Simulation summary

At the r2SCAN level, a slab cut parallel to the (010) plane of PtAg3 (about 8 Å thick ({110} on the underlying cubic axes), with Au for the outermost Ag) shows a work function Φ of 5.06 eV.
According to PBEsol+SOC, the (110) surface of TaMnRuGa in F-43m (4.3 Å film) has a work function Φ of 4.52 eV.
According to r2SCAN, the (001) face of Ta3GeSi5 in C2 (6.6 Å film) has a work function Φ of 4.24 eV.
At the N12 level, a neutral vacant selenium site (site 1 of 5) in a sheet of ordered VSnS1.5Se2.5 (36-atom cell) (remark: doubtful) shows a work function Φ of 5.26 eV.
According to PBEsol, the (110) face of Zr2ZnIn in P4/mmm (8.6 Å film) has a work function Φ of 3.85 eV.
At the LDA level, the (11-20) face of YNi2CuGa4 in R-3m (10.1 Å film) shows a work function Φ of 4.46 eV.
At the HSE06 level, the (10-10) face of SnAs (tin arsenide) in P63/mmc (13.7 Å film) shows a work function Φ of 4.91 eV.
According to PBEsol, the (110) surface of Nb5Te4 in I4/m (21.8 Å film) has a work function Φ of 3.85 eV.